* BaZnSn$_2$ (No. 63), (001) surface, 7.1-Å-thick slab: DFT (PBEsol) (remark: doubtful) electronic DOS in a window of about ±0.2 eV centered on the Fermi energy 0.544 states/eV per atom
* Al$_2$BPAs$_2$ (No. 156): DFT (r2SCAN) atomic volume 19.1 A^3/atom
* AuCuIn (I4mm): MS-B86bl electronic DOS in a window of about ±0.2 eV centered on the Fermi energy 0.287 states/eV per atom, mean Fermi velocity ⟨v$_F$⟩ 11.41 10⁵ m/s
* Fe$_5$Ni$_4$ (No. 139), point defect $\mathrm{Mn_{Fe}}$ (next to 4 Fe and 8 Ni), 1 in every 15 substituted: DFT (PBEsol) electronic DOS in a window of about ±0.4 eV centered on the Fermi energy 1.095 states/eV per atom, spin polarisation near the Fermi level -31.69 %, M$_{tot}$ per cell 46.53 Bohr magnetons, largest local magnetic moment (spin contribution) 2.641 Bohr magnetons
* ThRh$_2$B$_2$C (No. 139): MACE-MPA-0 (machine-learned potential) (remark: without LO-TO splitting) top zone-centre optical mode 1038 cm-1
* La$_3$Y$_2$Au$_3$ (No. 71): optPBE-vdW (remark: doubtful: it includes the strain energy of another functional's geometry) formation energy per atom -0.65 eV per atom
* Sr$_2$CaAg$_3$ (No. 164): r2SCAN+D3(BJ) electronic DOS in a window of about ±0.4 eV centered on the Fermi energy 0.675 states/eV per atom
* LaZn$_3$Al (No. 107): DFT (PBEsol) (remark: without LO-TO splitting) top zone-centre optical mode 300 cm-1
* HgZn$_2$S$_2$Se (No. 156), (11$\bar{2}$0) surface, 4.0-Å-thick slab: DFT (PBEsol) surface energy γ 0.28 J m-2
* Ti$_4$AuAsN$_2$ (No. 187), (11$\bar{2}$0) surface, 6.1-Å-thick slab: DFT (PBEsol) workfunction 3.63 eV
* Be3Zn4Te7 (R3m), neutral Te vacancy (site 5 of 7), 42-atom cell: DFT (r2SCAN) computed largest eigenvalue gap in the neighborhood of the Fermi level 1.107 eV, computed ε(lowest unoccupied) − ε(highest occupied) 1.107 eV
* CaYCu2Ge2 (P-3m1), (11-20) surface, 8.4 Å film: HISS (remark: doubtful: it includes the strain energy of another functional's geometry) surface energy γ 1.33 J m-2
* Fe$_5$Si$_3$ (No. 193), point defect $\mathrm{Al_{Fe}}$ (15-fold site), 1 in every 20 substituted: EV93 electronic DOS in a window of about ±0.4 eV centered on the Fermi energy 0.768 states/eV per atom, spin polarisation near the Fermi level -47.79 %, largest local magnetic moment (spin contribution) 2.019 Bohr magnetons
* SnGe$_5$Si$_8$ (No. 8), neutral point defect $\mathrm{Sn_{Ge}}$ (next to 1 Ge, 1 Si and 2 Sn), supercell size: 28 atoms, reference: pure elements: hybrid DFT (HSE06) (remark: doubtful: it includes the strain energy of another functional's geometry) E$_{form}$ 0.62 eV
* Zr3Sn (Cmcm), (001) surface, 7.7 Å film: hybrid DFT (HSE06) computed E$_{gap}$ 0.00 eV; vs measured: bulk Zr3Sn (A15, Pm-3n): band gap = 0 eV (a metal, no gap)
* Sc$_2$Pt$_4$AlGe (No. 38): hybrid DFT (HSE06) electronic DOS in a window of about ±0.2 eV centered on the Fermi energy 0.212 states/eV per atom